formula, symmetry, case, theory, defect formation energy [eV]
Cd1 Hg1 Te8 Zn6, "Cm, #8", "neutral Te vacancy defect (site 2 of 8), 32-atom supercell, referenced to the pure elements", PET-OMat-S (machine-learned potential), 2.73